First-principles data

r2SCAN molecular dynamics predicts that one impact of a neutral 14 eV Ar atom on graphite(0001) (incident at 60° from the normal, on a line that passes 1.80 Å from C at the top and 0.95 Å from C at the top, slab at 0 K, at the moment of the greatest force on the projectile) (remark: one trajectory, not a mean) has a force felt by the impacting particle of 7.6 eV/Å, an internuclear distance between the projectile and the closest C atom of 2.22 angstrom, a projectile depth coordinate measured from the host's highest atom (positive into the solid) of -1.91 angstrom and a projectile kinetic energy of 9.98 eV. r2SCAN molecular dynamics gives one impact of a neutral 5 eV Cl atom on bare silicon (100) with p(2×2) dimer buckling (incident along the normal, on a line that passes 1.79 Å from Si at the top and 0.84 Å from Si 1.4 Å below the top, slab at 0 K, at the moment of the greatest force on the projectile) (remark: one trajectory, not a mean) a force felt by the impacting particle of 13.0 eV/Å, an internuclear distance between the projectile and the closest Si atom of 1.76 angstrom, a projectile depth coordinate measured from the host's highest atom (positive into the solid) of -0.73 angstrom and a projectile kinetic energy of 4.02 eV. r2SCAN molecular dynamics predicts that one impact of a neutral 15 eV He atom on W(100) without adsorbates (incident along the normal, on a line that passes 0.93 Å from W at the top and 1.44 Å from W 1.5 Å below the top, slab at 0 K, at the moment of the greatest force on the projectile) (remark: one trajectory, not a mean) has a force felt by the impacting particle of 36.7 eV/Å, an internuclear distance between the projectile and the closest W atom of 1.21 angstrom, a projectile depth coordinate measured from the host's highest atom (positive into the solid) of -0.02 angstrom and a projectile kinetic energy of 3.16 eV. r2SCAN molecular dynamics gives one impact of a neutral 25 eV H atom on fluorinated monoclinic HfO₂(1̄11) with 18.3 × 10¹⁴ F atoms/cm² (incident along the normal, aimed at a point 0.1 Å from the highest Hf atom, on a line that passes 0.54 Å from F 1.8 Å above the top and 0.10 Å from Hf at the top, slab at 0 K, at the moment of the greatest force on the projectile) (remark: one trajectory, not a mean) a force felt by the impacting particle of 83.2 eV/Å, an internuclear distance between the projectile and the closest O atom of 0.61 angstrom, a projectile depth coordinate measured from the host's highest atom (positive into the solid) of -0.49 angstrom and a projectile kinetic energy of 12.43 eV. r2SCAN molecular dynamics gives one impact of a neutral 6.8 eV Xe atom on Pt(111) without adsorbates (incidence angle 45° from the surface normal, impact parameters 1.72 and 1.99 Å to two top-layer Pt atoms, slab at 0 K, at peak force on the projectile) (remark: one trajectory, not a mean) a force felt by the impacting particle of 8.9 eV/Å, an internuclear distance between the projectile and the closest Pt atom of 2.23 angstrom, a projectile depth coordinate measured from the host's highest atom (positive into the solid) of -2.05 angstrom and a projectile kinetic energy of 4.31 eV.